Calculations on Ti6Rh7Al16 (Fm-3m, #225) with DFT-LDA yield a density of states within about 0.4 eV of the Fermi level of 0.560 states/eV per atom.
Calculations on a (1 0 0)-oriented Mg2CuInS4 surface (I-42m, #121) (8.4 Å film) with PET-OMat-S (machine-learned potential) yield a surface energy of 1.02 J/m².
With DFT (PBEsol), we obtain for Sb at the Se position (6-fold site) in BaMnZnSe3 (Cmcm, #63) (1 in 18) (remark: not the ground state) a net spin moment of the cell of 29 μB and a largest spin moment on one atom of 4.421 μB.
Calculations on the (010) surface of Sr2HfTe4 (Pbam) (13.1 Å film) with DFT (PBEsol) yield an electron affinity of 3.82 eV.
Calculations on CsRbNiBi2 (Cmcm) with DFT (r2SCAN) yield a mean distance from Rb to its 2 nearest neighbours of 3.272 Å.
With DFT-LDA, we obtain for CaNiCu4 (P-6m2, #187) (remark: doubtful: it includes the strain energy of another functional's geometry) a formation energy of -0.10 eV per atom.
With PET-OMat-S (machine-learned potential), we obtain for Co5Te6 (R-3, #148) a bulk modulus of 86 GPa.
Calculations on the (001) surface of CoGe (Pnma) (6.0 Å film) with hybrid DFT (HSE06) yield a density of states within about 0.2 eV of the Fermi level of 0.315 states/eV per atom.
With DFT-LDA, we obtain for a (1 0 0)-oriented PdAu2Zn6 surface (C2/m, #12) (16.7 Å film) a work function of 4.28 eV.
Calculations on Hf2TiCu4Si4 (Immm, #71) with DFT (PBEsol) yield a density of states within about 0.4 eV of the Fermi level of 0.432 states/eV per atom and an energy of mixing from Hf3Cu4Si4 and Ti3Cu4Si4 in the Immm structure of 10.77 meV/atom.
With hybrid DFT (HSE06), we obtain for the (100) surface of Au2AgIn (I-4m2) (6.1 Å film) a work function of 4.38 eV.
With TM, we obtain for neutral interstitial C in BaIr2B2 (I4/mmm, #139) (25-atom cell) a density of states within about 0.4 eV of the Fermi level of 0.328 states/eV per atom.
With DFT (PBEsol), we obtain for the neutral N vacancy (next to 6 Ti) in HfTi3C2N2 (P4/mmm, #123) (32-atom cell, from the pure elements) a formation energy of 2.47 eV.
Calculations on a neutral Ba self-interstitial in Ba2IrO6 (Fm-3m, #225) (72-atom cell, from the pure elements) with DFT (PBEsol) yield a formation energy of -4.52 eV.
With r2SCAN+SOC, we obtain for a (10-10)-oriented L11 AuCu surface (12.2 Å film) (remark: doubtful: it includes the strain energy of another functional's geometry) a surface energy of 1.22 J/m².
With hybrid DFT (HSE06), we obtain for Au substituting for Ru in WRuNi2 (I-4m2) (1 in 8) a density of states within about 0.4 eV of the Fermi level of 0.492 states/eV per atom.